amorphous Al2O3 with 7.2 OH/nm², reaction [C2H3O2]* + Mo(cht)(CO)3 → [C2H3O2]Mo(cht)(CO)2* + CO (Mo(cht)(CO)3 = tricarbonyl(cycloheptatriene)molybdenum) at a full inhibitor layer of acetic acid (bound by AcOH + OH* → C2H3O2* + H2O; 5.4 per nm²), less one molecule per cell,, 1.11 nm² supercell / ωB97M-V//r²SCAN+rVV10 (remark: not checked against measurements; one patch of a glass that a learned potential made; the reference layer relaxed to a lower form; the slab has a lower form) / reaction energy from the separated reactants to the adsorbed products -0.02 eV / ΔE, separated reactants → separated products 0.34 eV
V_Si at the Y-terminated (010) surface of CrB-type YSi, non-reconstructed surface, lowest-γ termination / r2SCAN (remark: this method missed its lab check on pure metals' adatoms; uses lower magnetic states in which it wasn't relaxed; this ideal face wouldn't be stable in equilibrium) / diffusion barrier E_m along [001] 2.65 eV / E_f + E_m, diffusion ∥ [001], stoichiometric, 300 °C 4.30 eV / energy barrier to migration at right angles to [001] 3.11 eV / Arrhenius activation energy for diffusion (formation + migration) at right angles to [001], stoichiometric material at 300 °C 4.76 eV
HfO2 (amorphous), one H2 molecule, guest stationary in the most stable position of one cell, its centre 2.14 Å from the nearest atom of the empty glass, nearest guest–host pair H–O at 2.08 Å / r²SCAN+rVV10 (remark: a learned potential made the glass; bonds of the glass change; for the intact gas, which may also react with the glass) / largest harmonic wavenumber of the guest species with the host immobilized 4260 1/cm / harmonic vibrational frequency of the guest's 2nd highest mode with the glass atoms frozen 720 1/cm / ω_harm of the guest (3rd highest mode, fixed host) 620 1/cm / 4th highest harmonic frequency of the guest (host atoms fixed) 550 1/cm / 5th highest harmonic frequency of the guest (host atoms fixed) 490 1/cm / 6th highest harmonic frequency of the guest (host atoms fixed) 390 1/cm
Mo at the Σ5 (310)[001] symmetric tilt grain boundary in fcc Cu, substituting for Cu, 4.95 solute atoms per nm² / r²SCAN + Landauer transport (remark: this method missed its lab check on pure metals' clean boundaries; what a magnetic solute adds depends strongly on the functional; the functionals differ on the solute's moment; may not be converged) / change in specific resistance relative to the clean grain boundary 0.573 fΩ m² / specific resistance 0.726 fΩ m² / average electron reflection coefficient 45.4 % / area-normalized Landauer conductance 0.6256 ×10¹⁵ S/m²